Calculated properties

## the gas-phase reaction GaMe2F → GaMe2 + F
PBE0-D3(BJ) results
interatomic distance from gallium to the fluorine atom of the leaving ligand in the reactant: 1.770 Å
sum of Wiberg-Mayer bond orders to the leaving ligand: 0.67
compliance-based force constant of the bond that breaks: 357 N/m
Bader fragment charge of the leaving ligand before dissociation: -0.76 e
unrelaxed electronic dissociation energy: 569 kJ/mol

## gas-phase reaction GaFCl2 → GaCl2 + F
PBE0-D3(BJ) results
interatomic distance from gallium to the fluorine atom of the leaving ligand in the reactant: 1.725 Å
sum of Wiberg-Mayer bond orders to the leaving ligand: 0.70
compliance-based force constant of the bond that breaks: 447 N/m
Bader fragment charge of the leaving ligand before dissociation: -0.70 e
unrelaxed electronic dissociation energy: 498 kJ/mol